## Ti3HfO8 [C2/m], sheared by +1.2% between the [001] and [010] axes
GLLB-SC results
m_h* (harmonic average over directions): 2.281 m_e

## BiRbO2 [R-3m]
DFT (PBE) results
m_h* (harmonic average over directions): 1.931 m_e

## GeSi3O8 [P3], at 1.5 GPa
r²SCAN+D3(BJ) results
m_h* (harmonic average over directions): 1.929 m_e

## AlIn2P2As [Imm2], -2% uniaxial deformation along [010]
DFT (PBE) results
m_h* (harmonic average over directions): 0.196 m_e
elastic strain energy: 3.009 meV atom⁻¹
longitudinal stress in uniaxial tension (+) or compression (−): -1.906 GPa

## InBCO, sheet
GLLB-SC results
m_h* (harmonic average over directions): 0.378 m_e

## Mg4SeTe3 [R3m]
TPSS results
m_h* (harmonic average over directions): 0.494 m_e

## InSc2Y3N6 [Cm], (010) in-plane biaxial strain of -0.75%
DFT (PBEsol) results
m_h* (harmonic average over directions): 0.543 m_e
elastic strain energy: 1.876 meV atom⁻¹
avg. in-plane stress (+ = tension): -2.962 GPa

## HfLi8O6 [R-3], +3% [0001] uniaxial strain, lateral dimensions fixed
DFT (PBE) results
m_h* (harmonic average over directions): 1.871 m_e
elastic strain energy: 3.893 meV atom⁻¹
longitudinal stress in uniaxial tension (+) or compression (−): 4.954 GPa

## GeSi7 [R3m], +1.5% uniaxial deformation along [0001]
GFN1-xTB (tight binding) results
remark: doubtful: the gap is so narrow that the bands may be inverted
m_h* (harmonic average over directions): 0.293 m_e

## GaScYN3 [Imm2], P = 5 GPa
GLLB-SC results
m_h* (harmonic average over directions): 0.546 m_e

## smithsonite (ZnCO3), P = 20 GPa
DFT (PBEsol) results
m_h* (harmonic average over directions): 1.570 m_e

## InSc2N3 [P-3m1], +2% biaxial strain parallel to (10-10), zero out-of-plane strain
r2SCAN meta-GGA results
m_h* (harmonic average over directions): 0.444 m_e
elastic strain energy: 14.16 meV atom⁻¹
avg. in-plane stress (+ = tension): 9.163 GPa

## B2NP [Ima2]
DFT (PBEsol) results
remark: doubtful: the gap is so narrow that the bands may be inverted
m_h* (harmonic average over directions): 0.302 m_e

## Mg2Cl3Br [P3m1]
PBE+D4 results
m_h* (harmonic average over directions): 0.871 m_e

## Nb2PbLi2O7 [I4/mmm]
DFT (PBE) results
m_h* (harmonic average over directions): 1.092 m_e

## TiZrBa2O6 [Fm-3m], -1.5% uniaxial deformation along [111]
RPBE results
m_h* (harmonic average over directions): 1.251 m_e

## monoclinic Ag2CO3
DFT (PBE) results
remark: doubtful
m_h* (harmonic average over directions): 1.157 m_e

## MoWSe3Te, atomically thin sheet, uniaxial strain of -0.75% in the sheet plane, transverse to the shortest primitive vector
RPBE results
m_h* (harmonic average over directions): 0.568 m_e

## Zr3Cl4F2, sheet
DFT (PBEsol) results
m_h* (harmonic average over directions): 0.495 m_e

## GeHf5N8 [I-4]
DFT (PBE) results
m_h* (harmonic average over directions): 1.676 m_e

## PF4Br [P4/nmm]
DFT (PBE) results
remark: doubtful
m_h* (harmonic average over directions): 3.334 m_e

## AlGaB2N4 [P3m1], (0001) in-plane biaxial strain of +1.5%
DFT (PBEsol) results
m_h* (harmonic average over directions): 1.079 m_e
elastic strain energy: 6.294 meV atom⁻¹
avg. in-plane stress (+ = tension): 8.072 GPa

## PtHfS2Se2 [P3m1], -1% uniaxial deformation along [1-100]
PBE+D3(BJ) results
remark: doubtful: the gap is so narrow that the bands may be inverted
m_h* (harmonic average over directions): 0.995 m_e

## GaIn3Se4 [P3m1], +2% uniaxial deformation along [11-20]
PBE+D3(BJ) results
remark: doubtful: the gap is so narrow that the bands may be inverted
m_h* (harmonic average over directions): 0.089 m_e

## TiPbO3 [Amm2]
RPBE results
m_h* (harmonic average over directions): 0.533 m_e

## Pb2ZrSnO6 [Amm2], +2% biaxial strain in the (001) plane, other dimensions held
DFT (PBE) results
remark: doubtful
m_h* (harmonic average over directions): 1.596 m_e

## Al2BiLaO6 [P42/mcm], (001) in-plane biaxial strain of -1%
r²SCAN+D3(BJ) results
m_h* (harmonic average over directions): 0.736 m_e
elastic strain energy: 2.741 meV atom⁻¹
avg. in-plane stress (+ = tension): -3.855 GPa

## PbSnSSe [Amm2], -0.8% uniaxial strain along [100]
rev-vdW-DF2 results
m_h* (harmonic average over directions): 0.140 m_e
elastic strain energy: 0.298 meV atom⁻¹
longitudinal stress in uniaxial tension (+) or compression (−): -0.429 GPa

## CsLuTi2O6 [Amm2]
DFT (PBEsol) results
m_h* (harmonic average over directions): 1.520 m_e

## SnSi7C8 [Pm], sheared by +4.5% between the [010] and [100] axes
GLLB-SC results
m_h* (harmonic average over directions): 0.706 m_e

## Al2InYO6 [R32]
DFT (PBE) results
m_h* (harmonic average over directions): 0.750 m_e

## LuNbO4 [P-4m2], at 16 GPa
DFT (PBEsol) results
remark: doubtful
m_h* (harmonic average over directions): 1.409 m_e